r2SCAN+SOC gives intermetallic Y5Ru2Ga (Fmmm, #69) a density of states N(E) averaged over approximately EF ± 0.4 eV of 0.720 states/eV per atom. PBEsol predicts that a neutral Pt monovacancy (V_Pt) in PtNi2Si3 (platinum nickel silicide) (R3m, #160) (24-atom simulation cell) has a density of states N(E) averaged over approximately EF ± 0.4 eV of 0.408 states/eV per atom. r²SCAN gives an In substitutional on vanadium (In_V) in Ta2VO6 (tantalum vanadium oxide) (P4_2/mnm, #136) (1 of 4 replaced) (remark: not the ground state; doubtful: the moment doesn't fit the electron count, so bands are partly filled on this k-mesh) a net μ_spin per cell of 8.865 Bohr magnetons and a maximum site-projected spin moment of 2.238 Bohr magnetons. HSE06 predicts that Sc2Ti2Sn2O (scandium titanium tin oxide) (I4/mmm, #139) has a computed Eg of 0.0 eV. r²SCAN gives a (100)-oriented surface of Rh4Zn3Sb (rhodium zinc antimonide) (I4/mmm, #139) (4.3 Å thick) a work function of 4.7 eV. vdW-DF gives NaTl2CrCl6 (sodium thallium chromium chloride) (P-3m1, #164) a maximum site-projected spin moment of 2.941 Bohr magnetons. HSE03 predicts that a (100)-oriented surface of FrLiHgSe2 (francium lithium mercury selenide) (I-4m2, #119) (6.6 Å thick) has a computed minimum direct energy gap of 1.593 eV. EV93 gives a (100)-oriented surface of intermetallic CaZn2GaAl (I-4m2, #119) (8.1 Å thick) (remark: doubtful) a work function of 3.4 eV. PBEsol gives Mo2CoNi2Si4 (molybdenum cobalt nickel silicide) (P-3m1, #164) (remark: without LO-TO splitting) a highest phonon wavenumber at q = 0 (without LO–TO splitting) of 388 cm-1. r²SCAN predicts that the (001) surface of Pt2GeSn (Pmmn) (13.7 Å film) has a γ_surf of 0.9 J/m^2. HSE06+D3(BJ) gives a two-dimensional crystal of ZnSnO3 (zinc tin oxide) (R3m, #160) (1 ML) (remark: doubtful) a VBM depth below vacuum of 6.2 eV. PET-OMat-S (machine-learned potential) predicts that a (10-11)-oriented surface of ilmenite-type NaMnCl3 (10.8 Å thick) has a γ_surf of 0.2 J/m^2. LDA predicts that Li2MgZnN2 (R3m) has an electron effective mass of 0.20 mₑ. r²SCAN gives ZrNbTi6Si8 (zirconium niobium titanium silicide) (P2/m, #10) a lattice parameter a of 7.279 Å, a unit-cell parameter b of 4.332 Å and a c of 8.452 Å. HSE06 predicts that a (10-10)-oriented surface of Ca2CdO3 (calcium cadmium oxide) (P-3m1, #164) (5.9 Å thick) has an electron affinity χ of 2.7 eV. HSEsol predicts that a (100)-oriented surface of Pb4 Se2 Sn1 Te3 (I4mm, #107) (8.9 Å thick) has a computed Eg of 1.0 eV. r2SCAN+D3(BJ)-ATM gives a neutral interstitial Ar atom (Ar_i) in Sr2HgGe (strontium mercury germanide) (Fm-3m, #225) (relative to the pure elements, supercell of 32 atoms) (remark: doubtful) a defect formation enthalpy ΔHf of 3.9 eV. HSE06 predicts that Al2 As1 Ga3 In1 P3 Sb2 (P1, #1) has a computed Eg of 0.8 eV. PBEsol gives C1 N2 O3 Ti6 (C2/m, #12) an incompressibility of 250 GPa. PBEsol gives the (100) surface of D022 VPt3 (I4/mmm) (5.8 Å film) a magnetic moment of 0.3 μB per atom. HSE06 predicts that Ga2 S1 Se2 (I4_1md, #109) has a computed maximum gap around the Fermi energy of 2.872 eV and a computed occupied-unoccupied gap of 2.872 eV. vdW-DF3-opt1 gives a Se substitutional on Te (Se_Te) (next to 3 Sb) in Bi1 Sb3 Te3 (C2/m, #12) (1 of 18 replaced) a substitutional energy of -0.1 eV. r2SCAN+SOC predicts that ordered Sc3Ga0.25Al0.75 (P4/mmm, #123) has a density of states N(E) averaged over approximately EF ± 0.4 eV of 1.294 states/eV per atom. PBEsol gives FrK2H3 (francium potassium hydride) (P-3m1, #164) an E_f of -0.2 eV atom⁻¹. PBEsol gives In substituting for Mg in MgZnGaAl2 (I4mm) (1 in 5) a density of states N(E) averaged over approximately EF ± 0.4 eV of 0.235 states/eV per atom. r2SCAN+D3(BJ) predicts that intermetallic Pd5Cu3 (Cmmm, #65) has a density of states N(E) averaged over approximately EF ± 0.4 eV of 0.819 states/eV per atom. PBEsol predicts that a neutral Au self-interstitial (Au_i) in intermetallic Pd6AuSn12 (R-3, #148) (38-atom simulation cell) (remark: doubtful) has a density of states N(E) averaged over approximately EF ± 0.4 eV of 0.437 states/eV per atom. PBEsol gives a Ga substitutional on Fe (Ga_Fe) in cubic perovskite SrFeO3 (Pm-3m, #221) (1 of 7 replaced) a density of states N(E) averaged over approximately EF ± 0.4 eV of 0.226 states/eV per atom, a spin polarization ratio near the Fermi energy of -30.30 %, a net μ_spin per cell of 19.9 Bohr magnetons and a maximum site-projected spin moment of 2.573 Bohr magnetons. PBEsol predicts that intermetallic NiCu3Al2 (P3m1, #156) has an elastic tensor component C33 of 249.9 GPa, an elastic tensor component C44 of 45.01 GPa and a Poisson's ratio (Voigt–Reuss–Hill average) of 0.363. r2SCAN+SOC predicts that a two-dimensional crystal of Fe2Te (iron telluride) (P-3m1, #164) (1 ML) has a magnetic moment of 1.7 μB per atom. r²SCAN predicts that neutral Al on the Ti site (Al_Ti) in intermetallic TiAl7 (P2/m, #10) (32-atom simulation cell) has a density of states N(E) averaged over approximately EF ± 0.4 eV of 0.425 states/eV per atom. LDA gives a F substitutional on N (F_N) in rock salt MnN (Fm-3m, #225) (1 of 16 replaced) (remark: not the ground state) a density of states N(E) averaged over approximately EF ± 0.4 eV of 0.731 states/eV per atom, a spin polarization ratio near the Fermi energy of -2.79 %, a net μ_spin per cell of 47.87 Bohr magnetons and a maximum site-projected spin moment of 2.948 Bohr magnetons.